compound, system, functional, remark, result
α-cristobalite SiO2(101) with 4.9 single silanols per nm², "C atom (in a molecule with no bond to the surface; bonded to 2 H, O and C) of intact adsorbed EtOH, coverage 0.61 per nm²", PBEsol ΔSCF on r²SCAN+rVV10 geometries, "its lab check passed, but had no case like this", "C 1s binding energy (referenced to the vacuum level of the adsorbate-free surface, calibrated to one measured line) 292.57 eV"
uncovered (0001) face of ruthenium, "C atom (bonded to 3 H and N; one of 8 alike) of intact adsorbed Ti(NMe2)4, adsorption density 0.99 nm⁻²", PBEsol ΔSCF on r²SCAN+rVV10 geometries, "its lab check passed, but had no case like this", "C 1s BE (vs. E_F, one-point calibration to experiment) 285.31 eV"